Calculated properties

We ran DFT-r2SCAN on an O atom (neighbours In at 2.09 Å (which has 5 O), In at 2.19 Å (6 O), In at 2.28 Å (6 O), In at 2.34 Å (5 O); 2.37 Å from the defect) at an O vacancy (charge +2; the missing O was bonded to 3 In and 1 Zn; nearest metals Zn at 2.1 Å, In at 2.2 Å, In at 2.5 Å, In at 2.7 Å and Zn at 3.4 Å) in amorphous In-Zn-O with In:Zn = 1:1 (remark: not checked against measurements; a learned potential made the glass; without the cell's charged background, about 0.2 eV higher per unit of positive charge; with the core hole its sign may differ) and found that its initial-state O 1s core-level binding energy shift relative to the O average in the defect-free film is 0.26 eV and its change in the atom's initial-state O 1s binding energy on introducing the defect is 0.70 eV.

We ran DFT-r2SCAN on an O atom (bonded to 1 Ga and 3 Zn; 3.56 Å from the defect) at an O vacancy (charge 0; the missing O was bonded to 4 Zn; nearest metals Zn at 1.6 Å, Zn at 1.7 Å, Zn at 1.7 Å, Zn at 1.9 Å and Zn at 3.7 Å) in amorphous Ga-Zn oxide (Ga:Zn = 1:5) (remark: not checked against measurements; a learned potential made the glass; with the core hole its sign may differ) and found that its initial-state O 1s core-level binding energy shift relative to the O average in the defect-free film is 0.48 eV and its change in the atom's initial-state O 1s binding energy on introducing the defect is 0.00 eV.

When an O atom (of a hydroxyl; neighbours Ga at 2.03 Å (which has 5 O), In at 2.26 Å (6 O), Zn at 2.38 Å (5 O); H at 0.968 Å; 0.97 Å from the defect) at interstitial H (charge +1; as a hydroxyl; nearest metals Ga at 2.5 Å, Zn at 2.7 Å, Zn at 2.7 Å, In at 2.8 Å and Zn at 2.8 Å) in melt-quenched amorphous InGaZnO4 (quench rate 3 K/ps) is calculated with DFT-r2SCAN (remark: not checked against measurements; a learned potential made the glass; without the cell's charged background, about 0.2 eV higher per unit of positive charge; with the core hole its sign may differ), the initial-state O 1s core-level binding energy shift relative to the O average in the defect-free film is 0.73 eV and the change in the atom's initial-state O 1s binding energy on introducing the defect is 1.38 eV.

We ran DFT-r2SCAN on an O atom (bonded to 3 In and 1 Zn; 3.50 Å from the defect) (the higher in shift of 2 such) at an O vacancy (charge 0; the missing O was bonded to 2 In and 1 Ga; nearest metals Ga at 1.6 Å, In at 1.7 Å, In at 2.2 Å, Zn at 3.8 Å and In at 3.9 Å) in amorphous InGaZnO_x (In/Ga/Zn molar ratio 2/1/1) (remark: not checked against measurements; a learned potential made the glass; with the core hole its sign may differ) and found that its initial-state O 1s core-level binding energy shift relative to the O average in the defect-free film is 0.18 eV and its change in the atom's initial-state O 1s binding energy on introducing the defect is -0.06 eV.

When an O atom (bonded to 2 In and 1 Zn; to 2 In and 2 Zn without the defect; 3.11 Å from the defect) at an O vacancy (charge 0; the missing O was bonded to 2 In and 1 Ga; nearest metals In at 1.5 Å, In at 1.6 Å, Ga at 2.9 Å, Ga at 3.1 Å and In at 3.4 Å) in amorphous InGaZnO_x (In/Ga/Zn molar ratio 3/1/2) is calculated with DFT-r2SCAN (remark: not checked against measurements; a learned potential made the glass; it may ionize in a larger cell; includes a lasting rearrangement of the glass; with the core hole its sign may differ), the initial-state O 1s core-level binding energy shift relative to the O average in the defect-free film is -0.58 eV and the change in the atom's initial-state O 1s binding energy on introducing the defect is -0.36 eV.

When an O atom (bonded to 3 In; 1.83 Å from the defect) at interstitial H (charge +1; as a hydroxyl; nearest metals Zn at 2.5 Å, Zn at 2.5 Å, In at 2.7 Å, In at 2.9 Å and Zn at 3.1 Å) in amorphous In-Zn-O with In:Zn = 1:2 is calculated with DFT-r2SCAN (remark: not checked against measurements; a learned potential made the glass; includes a lasting rearrangement of the glass; without the cell's charged background, about 0.2 eV higher per unit of positive charge; with the core hole its sign may differ), the initial-state O 1s core-level binding energy shift relative to the O average in the defect-free film is 0.35 eV and the change in the atom's initial-state O 1s binding energy on introducing the defect is 0.18 eV.

When an O atom (bonded to 4 In; 2.61 Å from the defect) at an O vacancy holding one H (charge -1; as H on metal; the missing O was bonded to 3 In; nearest metals In at 1.4 Å, In at 1.9 Å, In at 2.3 Å, In at 3.1 Å and In at 3.8 Å) in amorphous In2O3 is calculated with DFT-r2SCAN (remark: not checked against measurements; a learned potential made the glass; metals trap two of the electrons, and in HSE06 such forms are almost never as stable as charge +1; without the cell's charged background, about 0.2 eV higher per unit of positive charge; with the core hole its sign may differ), the initial-state O 1s core-level binding energy shift relative to the O average in the defect-free film is 0.11 eV and the change in the atom's initial-state O 1s binding energy on introducing the defect is -0.14 eV.

When an O atom (bonded to 3 In and 1 Ga; 1.94 Å from the defect) at interstitial H (charge -1; as a hydroxyl; nearest metals Ga at 2.3 Å, Ga at 2.4 Å, Ga at 2.5 Å, In at 2.5 Å and In at 2.8 Å) in amorphous In-Ga-Zn oxide (In:Ga:Zn = 2:3:1) is calculated with DFT-r2SCAN (remark: not checked against measurements; a learned potential made the glass; it may ionize in a larger cell; metals trap two of the electrons, and in HSE06 such forms are almost never as stable as charge +1; without the cell's charged background, about 0.2 eV higher per unit of positive charge; with the core hole its sign may differ), the initial-state O 1s core-level binding energy shift relative to the O average in the defect-free film is 0.04 eV and the change in the atom's initial-state O 1s binding energy on introducing the defect is -0.29 eV.

When an O atom (bonded to 3 In and 1 Zn; 2.36 Å from the defect) at an O vacancy (charge +2; the missing O was bonded to 4 In; nearest metals In at 2.2 Å, In at 2.4 Å, In at 2.4 Å, In at 2.4 Å and Zn at 3.6 Å) in amorphous InGaZnO_x (In/Ga/Zn molar ratio 5/1/3) is calculated with DFT-r2SCAN (remark: not checked against measurements; a learned potential made the glass; without the cell's charged background, about 0.2 eV higher per unit of positive charge; with the core hole its sign may differ), the initial-state O 1s core-level binding energy shift relative to the O average in the defect-free film is 0.33 eV and the change in the atom's initial-state O 1s binding energy on introducing the defect is 0.64 eV.

We ran DFT-r2SCAN on an O atom (bonded to 3 In and 1 Zn; 3.34 Å from the defect) at interstitial H (charge +1; as a hydroxyl; nearest metals In at 2.5 Å, In at 2.6 Å, In at 2.8 Å, Ga at 3.1 Å and In at 3.1 Å) in amorphous InGaZnO_x (In/Ga/Zn molar ratio 4/1/1) (remark: not checked against measurements; a learned potential made the glass; without the cell's charged background, about 0.2 eV higher per unit of positive charge; with the core hole its sign may differ) and found that its initial-state O 1s core-level binding energy shift relative to the O average in the defect-free film is 0.71 eV and its change in the atom's initial-state O 1s binding energy on introducing the defect is 0.15 eV.

When an O atom (bonded to 3 In; 3.13 Å from the defect) at an O vacancy holding one H (charge +1; as H on metal; the missing O was bonded to 3 In and 1 Ga; nearest metals Ga at 1.7 Å, In at 2.3 Å, In at 2.6 Å, In at 2.7 Å and In at 3.3 Å) in amorphous In-Ga-Zn oxide (In:Ga:Zn = 3:1:1) is calculated with DFT-r2SCAN (remark: not checked against measurements; a learned potential made the glass; without the cell's charged background, about 0.2 eV higher per unit of positive charge; with the core hole its sign may differ), the initial-state O 1s core-level binding energy shift relative to the O average in the defect-free film is -0.48 eV and the change in the atom's initial-state O 1s binding energy on introducing the defect is -0.04 eV.

We ran DFT-r2SCAN on an O atom (bonded to 3 Ga; 2.84 Å from the defect) at interstitial H (charge +1; as a hydroxyl; nearest metals Zn at 2.3 Å, Ga at 2.4 Å, Ga at 2.8 Å, Zn at 3.0 Å and Zn at 3.1 Å) in amorphous Ga-Zn-O with Ga:Zn = 1:2 (remark: not checked against measurements; a learned potential made the glass; includes a lasting rearrangement of the glass; without the cell's charged background, about 0.2 eV higher per unit of positive charge; with the core hole its sign may differ) and found that its initial-state O 1s core-level binding energy shift relative to the O average in the defect-free film is 0.59 eV and its change in the atom's initial-state O 1s binding energy on introducing the defect is 0.20 eV.

When an O atom (neighbours Zn at 1.95 Å (which has 4 O), Zn at 1.97 Å (3 O), Zn at 2.00 Å (4 O), In at 2.30 Å (5 O); 1.88 Å from the defect) at an O vacancy (charge +2; the missing O was bonded to 1 In and 3 Zn; nearest metals In at 2.0 Å, Zn at 2.4 Å, Zn at 2.4 Å, Zn at 2.5 Å and Zn at 3.1 Å) in amorphous InGaZnO_x (In/Ga/Zn molar ratio 1/1/4) is calculated with DFT-r2SCAN (remark: not checked against measurements; a learned potential made the glass; without the cell's charged background, about 0.2 eV higher per unit of positive charge; with the core hole its sign may differ), the initial-state O 1s core-level binding energy shift relative to the O average in the defect-free film is 0.74 eV and the change in the atom's initial-state O 1s binding energy on introducing the defect is 0.88 eV.

When an O atom (bonded to 3 Ga; 3.36 Å from the defect) at interstitial H (charge +1; as a hydroxyl; nearest metals Ga at 2.4 Å, Ga at 2.6 Å, Ga at 2.6 Å, Ga at 2.8 Å and Ga at 3.4 Å) in amorphous Ga-Zn-O with Ga:Zn = 5:1 is calculated with DFT-r2SCAN (remark: not checked against measurements; a learned potential made the glass; includes a lasting rearrangement of the glass; without the cell's charged background, about 0.2 eV higher per unit of positive charge; with the core hole its sign may differ), the initial-state O 1s core-level binding energy shift relative to the O average in the defect-free film is -0.17 eV and the change in the atom's initial-state O 1s binding energy on introducing the defect is 0.05 eV.

When an O atom (bonded to 2 In and 1 Ga; 2.74 Å from the defect) at interstitial H (charge -1; as a hydroxyl; nearest metals Zn at 2.5 Å, In at 2.6 Å, In at 2.6 Å, Zn at 2.9 Å and Ga at 3.0 Å) in amorphous InGaZnO_x (In/Ga/Zn molar ratio 2/2/1) is calculated with DFT-r2SCAN (remark: not checked against measurements; a learned potential made the glass; metals trap two of the electrons, and in HSE06 such forms are almost never as stable as charge +1; includes a lasting rearrangement of the glass; without the cell's charged background, about 0.2 eV higher per unit of positive charge; with the core hole its sign may differ), the initial-state O 1s core-level binding energy shift relative to the O average in the defect-free film is -0.29 eV and the change in the atom's initial-state O 1s binding energy on introducing the defect is -0.01 eV.

We ran DFT-r2SCAN on an O atom (bonded to 3 In and 1 Zn; 3.09 Å from the defect) at interstitial H (charge -1; as a hydroxyl; nearest metals Zn at 2.5 Å, In at 2.6 Å, In at 2.7 Å, In at 3.4 Å and In at 3.6 Å) in amorphous InGaZnO_x (In/Ga/Zn molar ratio 10/1/1) (remark: not checked against measurements; a learned potential made the glass; it may ionize in a larger cell; metals trap two of the electrons, and in HSE06 such forms are almost never as stable as charge +1; includes a lasting rearrangement of the glass; without the cell's charged background, about 0.2 eV higher per unit of positive charge; with the core hole its sign may differ) and found that its initial-state O 1s core-level binding energy shift relative to the O average in the defect-free film is 0.11 eV and its change in the atom's initial-state O 1s binding energy on introducing the defect is -0.23 eV.

We ran DFT-r2SCAN on an O atom (bonded to 3 Ga; 3.54 Å from the defect) at interstitial H (charge -1; as a hydroxyl; nearest metals Ga at 2.6 Å, Ga at 2.6 Å, Ga at 2.7 Å, Ga at 2.8 Å and Ga at 2.8 Å) in amorphous In-Ga-O with In:Ga = 1:5 (remark: not checked against measurements; a learned potential made the glass; metals trap two of the electrons, and in HSE06 such forms are almost never as stable as charge +1; includes a lasting rearrangement of the glass; without the cell's charged background, about 0.2 eV higher per unit of positive charge; with the core hole its sign may differ) and found that its initial-state O 1s core-level binding energy shift relative to the O average in the defect-free film is 0.26 eV and its change in the atom's initial-state O 1s binding energy on introducing the defect is 0.00 eV.

When an O atom (bonded to 1 Ga and 2 Zn; to 1 In, 1 Ga and 2 Zn without the defect; 3.94 Å from the defect) at an O vacancy (charge +2; the missing O was bonded to 1 In and 3 Zn; nearest metals Zn at 2.2 Å, In at 2.4 Å, Zn at 2.8 Å, Ga at 3.0 Å and Zn at 3.0 Å) in amorphous In-Ga-Zn oxide (In:Ga:Zn = 1:3:6) is calculated with DFT-r2SCAN (remark: not checked against measurements; a learned potential made the glass; without the cell's charged background, about 0.2 eV higher per unit of positive charge; with the core hole its sign may differ), the initial-state O 1s core-level binding energy shift relative to the O average in the defect-free film is -0.04 eV and the change in the atom's initial-state O 1s binding energy on introducing the defect is -0.07 eV.

When an O atom (bonded to 3 In and 1 Zn; 2.68 Å from the defect) at an O vacancy holding two H (charge 0; as two H on metals; the missing O was bonded to 3 In and 1 Ga; nearest metals Ga at 1.9 Å, In at 2.3 Å, In at 2.6 Å, In at 2.6 Å and Ga at 3.3 Å) in amorphous InGaZnO_x (In/Ga/Zn molar ratio 2/1/2) is calculated with DFT-r2SCAN (remark: not checked against measurements; a learned potential made the glass; with the core hole its sign may differ), the initial-state O 1s core-level binding energy shift relative to the O average in the defect-free film is 0.15 eV and the change in the atom's initial-state O 1s binding energy on introducing the defect is -0.01 eV.

When an O atom (bonded to 1 In, 1 Ga and 1 Zn; to 1 In, 1 Ga and 2 Zn without the defect; 3.18 Å from the defect) at an O vacancy (charge +2; the missing O was bonded to 1 In and 2 Ga; nearest metals Ga at 2.1 Å, In at 2.4 Å, Ga at 2.5 Å, Ga at 3.2 Å and Ga at 3.4 Å) in amorphous InGaZnO_x (In/Ga/Zn molar ratio 1/2/1) is calculated with DFT-r2SCAN (remark: not checked against measurements; a learned potential made the glass; without the cell's charged background, about 0.2 eV higher per unit of positive charge; with the core hole its sign may differ), the initial-state O 1s core-level binding energy shift relative to the O average in the defect-free film is 0.48 eV and the change in the atom's initial-state O 1s binding energy on introducing the defect is 0.27 eV.

When an O atom (bonded to 4 In; 3.67 Å from the defect) at an O vacancy holding one H (charge +1; as H on metal; the missing O was bonded to 3 In and 1 Zn; nearest metals Zn at 2.2 Å, In at 2.2 Å, In at 2.3 Å, In at 2.3 Å and Zn at 3.4 Å) in amorphous In-Zn-O with In:Zn = 2:1 is calculated with DFT-r2SCAN (remark: not checked against measurements; a learned potential made the glass; without the cell's charged background, about 0.2 eV higher per unit of positive charge; with the core hole its sign may differ), the initial-state O 1s core-level binding energy shift relative to the O average in the defect-free film is 0.06 eV and the change in the atom's initial-state O 1s binding energy on introducing the defect is 0.27 eV.

When an O atom (bonded to 1 In, 1 Ga and 1 Zn; 3.22 Å from the defect) at an O vacancy (charge 0; the missing O was bonded to 3 Ga; nearest metals Ga at 1.6 Å, Ga at 1.7 Å, Ga at 2.4 Å, Ga at 2.8 Å and Ga at 3.2 Å) in amorphous In-Ga-Zn oxide (In:Ga:Zn = 1:4:1) is calculated with DFT-r2SCAN (remark: not checked against measurements; a learned potential made the glass; with the core hole its sign may differ), the initial-state O 1s core-level binding energy shift relative to the O average in the defect-free film is -0.27 eV and the change in the atom's initial-state O 1s binding energy on introducing the defect is 0.04 eV.

When an O atom (bonded to 2 In and 2 Zn; 3.57 Å from the defect) at interstitial H (charge -1; as H on metal; nearest metals Ga at 1.6 Å, Ga at 2.4 Å, Zn at 2.4 Å, Zn at 2.9 Å and In at 3.2 Å) in amorphous InGaZnO_x (In/Ga/Zn molar ratio 5/1/6) is calculated with DFT-r2SCAN (remark: not checked against measurements; a learned potential made the glass; usually not the lowest form at this charge; without the cell's charged background, about 0.2 eV higher per unit of positive charge; with the core hole its sign may differ), the initial-state O 1s core-level binding energy shift relative to the O average in the defect-free film is -0.04 eV and the change in the atom's initial-state O 1s binding energy on introducing the defect is 0.23 eV.

When an O atom (bonded to 3 Ga; 2.50 Å from the defect) at an O vacancy holding one H (charge +1; as H on metal; the missing O was bonded to 3 Ga; nearest metals Ga at 1.8 Å, Ga at 2.0 Å, Ga at 2.3 Å, Ga at 3.3 Å and Zn at 3.4 Å) in amorphous Ga-Zn-O with Ga:Zn = 2:1 is calculated with DFT-r2SCAN (remark: not checked against measurements; a learned potential made the glass; without the cell's charged background, about 0.2 eV higher per unit of positive charge; with the core hole its sign may differ), the initial-state O 1s core-level binding energy shift relative to the O average in the defect-free film is -0.14 eV and the change in the atom's initial-state O 1s binding energy on introducing the defect is 0.39 eV.